NiFe$_{3}$Y$_{2}$ (R$\bar{3}$m) by r2SCAN meta-GGA => λ$_{dip}$ (reflectance) 420 nm, dip reflectivity R$_{dip}$ 48 %
Ni$_{2}$Hf$_{3}$Sc (Pmc2$_{1}$) by r2SCAN meta-GGA => λ$_{dip}$ (reflectance) 440 nm, dip reflectivity R$_{dip}$ 44 %